Simulation summary

Formula & Symmetry & Case & Method & Remark & Substitution energy [eV] \\
\hline
hexagonal Ga$_2$SeS & P$\bar{6}$m2, hexagonal & bromine dopant on a selenium site, 1 in 8 & PET-OMat-S+D3(BJ) (machine-learned potential) & - & 0.2 \\
GeSi2N4 & Pm & O substituting for N (site 4 of 8), 1 in 16 & PBE & - & 0.0 \\
Hf2V2GeSi & P4mm & Zr substituting for V, 1 in 8 & PBE & doubtful: it includes the strain energy of another functional's geometry & 0.4 \\
CuS2 & Pa-3 & Br substituting for S, 1 in 16 & r²SCAN & doubtful: it includes the strain energy of another functional's geometry & 0.9 \\
hexagonal Lu$_8$Te & P$\bar{6}$2m, hexagonal & lanthanum dopant on a lutetium site (13-fold site), 1 in 24 & r²SCAN & - & 0.3 \\
tetragonal AlBN$_2$ & P$\bar{4}$m2, tetragonal & indium dopant on an aluminum site, 1 in 8 & r²SCAN & doubtful & 4.9 \\
tetragonal CuBS$_2$ & I$\bar{4}$2d, tetragonal & chlorine dopant on a sulfur site, 1 in 16 & PBE+D3 & doubtful: it includes the strain energy of another functional's geometry & 1.7 \\
tetragonal SrCaTi$_2$O$_6$ & I$\bar{4}$2m, tetragonal & lanthanum dopant on a strontium site, 1 in 4 & PET-OMat-S (machine-learned potential) & - & -1.5 \\